Calculated properties

Calculations on O on the N site in wurtzite AlN (charge 0, spin 1/2, about Cs symmetry, nucleus: Al with 1 O at 1.85 Å and 3 N at 1.86 to 1.89 Å, 3.21 Å from the atom with the most spin) with r²SCAN on HSE06 geometries (remark: this charge is never the stable one; the isotropic part lacks core polarization) yield an isotropic ²⁷Al HFCC of 24.8 MHz and a b(²⁷Al) = (A<sub>∥</sub> − A<sub>iso</sub>)/2 of 1.53 MHz.
Calculations on interstitial Al in alpha-Al2O3 (R-3c) (charge 0, spin 1/2, about C3 symmetry, nucleus: Al with 3 O at 1.80 Å and 1 Al at 2.24 Å, part of the defect, 2.42 Å from the atom with the most spin) with DD-PBE0 on HSE06 geometries (remark: the state is in doubt; the isotropic part lacks core polarization) yield an isotropic ²⁷Al HFCC of 398 MHz and a b(²⁷Al) = (A<sub>∥</sub> − A<sub>iso</sub>)/2 of 43.7 MHz.